DFT results

## rhombohedral graphite (carbon) in R-3m, NSP calculation
r2SCAN+rVV10 results
ρ_calc: 2.28 g/cc
cohesive energy Ec: 7.71 eV/atom
total density of states (TDOS) at EF: 0.002 per eV per atom
experiment: C (cubic (diamond), Fd-3m): cohesive energy = 715 kJ/mol (atomization energy from thermochemical data at 298 K); C (hexagonal (graphite), P63/mmc): density = 2.25 g/cm³

## La2I2Br in C2/m
r2SCAN+D4 results
volume: 39 Å³ per atom

## xenon(II) bromide in I4/mmm
r2SCAN+rVV10 results
ρ_calc: 3.59 g/cc
formation energy with respect to competing phases: 88 meV atom⁻¹
cohesive energy Ec: 0.96 eV/atom

## Sr3NiO5 in P4/mmm
r2SCAN+U results
ρ_calc: 5.30 g/cc
formation energy with respect to competing phases: 61 meV atom⁻¹
total density of states (TDOS) at EF: 0.22 per eV per atom

## Sr4ZrN4 in P2_1/c, NSP calculation
r2SCAN results
formation energy: -1.1 eV/atom

## CuScS2 in P3m1
HSE06 results
formation energy: -1.5 eV/atom

## Ni2SeS in Pmma
r2SCAN+rVV10 results
volume: 15 Å³ per atom

## Th2W2O7 in Fd-3m
r2SCAN results
shear elastic modulus: 74 GPa
Young's modulus E: 198 GPa

## CuCdO2 in I4_1/a
r2SCAN+U results
formation energy: -1.0 eV/atom

## zinc orthosilicate in Fddd
HSE06 results
calculated band gap: 4.4 eV
experiment: Zn2SiO4 (willemite, R-3): band gap = 5.4 eV

## Zr2Re3Zn in P6_3/mmc
r2SCAN results
volume: 17 Å³ per atom

## CaZnUO5 in C2/c
r2SCAN results
formation energy: -2.9 eV/atom

## U2Os3Si(10-13) in P6_3/mmc
r2SCAN results
E_surf: 2.1 J/m^2

## Rh4CdZn4 in I4mm
r2SCAN results
net magnetic moment μ: 0.0 μB/atom

## Fe7O7(OH)5 in Cm
r2SCAN+U+rVV10 results
remark: the magnetic order is undecided
net magnetic moment μ: 0.1 μB/atom

## La3RuGe2 in Pnma
r2SCAN results
formation energy: -0.8 eV/atom

## BaSbF5 in Pbcm
r2SCAN+rVV10 results
formation energy: -3.3 eV/atom

## Ni6Ga3GeAs2(100) in Pmn2_1, NSP calculation
r2SCAN results
E_surf: 1.4 J/m^2

## Ta7B2 in Cmmm
r2SCAN results
formation energy: -0.4 eV/atom

## Fe2Rh2H(001) in Cmce
r2SCAN results
WF: 4.7 eV

## BAsF6 in P1
r2SCAN+rVV10 results
formation energy: -2.6 eV/atom

## Ir3O7 in C2/c
r2SCAN+rVV10 results
ρ_calc: 10.92 g/cc
cohesive energy Ec: 5.12 eV/atom
total density of states (TDOS) at EF: 0.522 per eV per atom

## Sn2SiTe6 in P-31m
r2SCAN+rVV10 results
formation energy: 0.0 eV/atom

## Y3FeC4 in Immm, double counting: fixed, bands: pbesol, kelvin: 600
PBEsol+DMFT at 600 K with a fixed double counting results
proportion of states on the magnetic ions at the poorer edge of the DMFT band gap, defined as 0 if the gap is absent or set by a broad band: 0.00 %

## hexagonal MnPtGa in P63/mmc
r2SCAN results
shear elastic modulus: 48 GPa
Young's modulus E: 129 GPa

## ZnGaPO in Pna2_1
r2SCAN+rVV10 results
calculated band gap: 1.2 eV

## Mn3Co(221) in P4/mmm
r2SCAN results
E_surf: 2.0 J/m^2

## Co5SiB2 in I4/mcm
r2SCAN results
shear elastic modulus: 103 GPa
Young's modulus E: 271 GPa

## MnFe6In3GaTiO18 in Pc
r2SCAN+U results
formation energy: -1.9 eV/atom

## AlMo2N5 in P-1
r2SCAN results
volume: 13 Å³ per atom

## MgRu5 in Pbcm, NSP calculation
r2SCAN results
formation energy: 0.0 eV/atom

## TiNb2C3 in P-3m1
r2SCAN results
net magnetic moment μ: 0.0 μB/atom